Calculated properties

Compound & Space group & System & Method & Remark & Result \\
\hline
indium aluminum oxide InAlO3 & R32 & - & optB86b-vdW & doubtful & direction-averaged hole mass m_h (harmonic mean) 1.850 m_e \\
Hf2SnTiO8 & I-42m & - & r2SCAN & - & direction-averaged hole mass m_h (harmonic mean) 1.950 m_e \\
lanthanum zirconium oxide La4Zr3O12 & R-3 & +0.8% isotropic strain within the (10-10) plane & PBE & - & direction-averaged hole mass m_h (harmonic mean) 1.203 m_e; energy difference ΔE with respect to the unstrained lattice 1.049 meV/atom; average in-plane stress (σ_xx + σ_yy)/2 (tensile > 0) 1.712 GPa \\
InTe & - & sheet, on the lattice of InSe & PBE & - & direction-averaged hole mass m_h (harmonic mean) 0.206 m_e \\
ferroelectric NbLiO3 & R3c & +0.75% isotropic strain within the (0001) plane & SCAN & - & direction-averaged hole mass m_h (harmonic mean) 2.034 m_e \\
ordered Sn0.2Si0.8C & P3m1 & - & GFN1-xTB (tight binding) & - & direction-averaged hole mass m_h (harmonic mean) 1.085 m_e; polycrystalline shear modulus in the Voigt-Reuss-Hill approximation 121.4 GPa; Hill Young's modulus E_H 302.7 GPa; elastic constant C11 398.8 GPa; elastic constant C12 123.0 GPa \\
γ-Ge3N4 & - & - & PBE+D3 & doubtful & direction-averaged hole mass m_h (harmonic mean) 0.956 m_e \\
ZnPbSeTe & P3m1 & keeping the PbCdSeTe lattice & PBE & - & direction-averaged hole mass m_h (harmonic mean) 0.543 m_e \\
SiGe & Imm2 & -0.5% biaxial strain in the (010) plane & r2SCAN & - & direction-averaged hole mass m_h (harmonic mean) 0.167 m_e \\
Sr2MgGe2O7 & P-421m & +0.5% uniaxial strain along [001] & rSCAN & doubtful & direction-averaged hole mass m_h (harmonic mean) 6.332 m_e \\
Cd3MgS2Se2 & Amm2 & -2.4% isotropic strain within the (010) plane & PBEsol & - & direction-averaged hole mass m_h (harmonic mean) 0.293 m_e; energy difference ΔE with respect to the unstrained lattice 7.799 meV/atom; average in-plane stress (σ_xx + σ_yy)/2 (tensile > 0) -1.901 GPa \\
ordered WSe0.25Te1.75 & P3m1 & uniaxially strained by -3% along [1-100], zero transverse strain & rev-vdW-DF2 & doubtful & direction-averaged hole mass m_h (harmonic mean) 0.629 m_e; energy difference ΔE with respect to the unstrained lattice 10.67 meV/atom \\
elpasolite InNaCs2Cl6 & - & -1.6% isotropic strain within the (001) plane & optB88-vdW & doubtful & direction-averaged hole mass m_h (harmonic mean) 1.539 m_e \\
ordered W0.75Mo0.25S2 & Imm2 & -3% uniaxial strain parallel to [100] & rev-vdW-DF2 & - & direction-averaged hole mass m_h (harmonic mean) 0.707 m_e \\
Li2PCl5 & I4/m & - & LDA & doubtful & direction-averaged hole mass m_h (harmonic mean) 0.212 m_e \\
MoSeTe & P6_3mc & - & PW91 & - & direction-averaged hole mass m_h (harmonic mean) 1.091 m_e \\
Mg2ZnO3 & P-3m1 & +1.6% uniaxial strain along [1-100] & LDA & doubtful & direction-averaged hole mass m_h (harmonic mean) 1.157 m_e \\
indium scandium nitride InSc5N6 & Cm & - & mBJ & - & direction-averaged hole mass m_h (harmonic mean) 0.572 m_e \\
Li2GeS3 & Cc & - & LDA & doubtful & direction-averaged hole mass m_h (harmonic mean) 0.767 m_e \\
ordered InSe0.5S0.5 & - & sheet & LDA & - & direction-averaged hole mass m_h (harmonic mean) 3.212 m_e \\
ordered In0.5Sc0.5N & P3m1 & - & LDA & - & direction-averaged hole mass m_h (harmonic mean) 0.528 m_e; polycrystalline shear modulus in the Voigt-Reuss-Hill approximation 27.36 GPa; Hill Young's modulus E_H 74.34 GPa; elastic constant C11 242.7 GPa; elastic constant C12 148.6 GPa \\
yttrium bismuth aluminum oxide YBiAl2O6 & I-42m & - & PBEsol & doubtful & direction-averaged hole mass m_h (harmonic mean) 1.459 m_e \\
Al2Ga4P5As & Pmm2 & uniaxially strained by -1.5% along [010], zero transverse strain & r2SCAN & - & direction-averaged hole mass m_h (harmonic mean) 0.262 m_e \\
Cd5S3SeTe & Imm2 & - & PBE & doubtful & direction-averaged hole mass m_h (harmonic mean) 0.217 m_e \\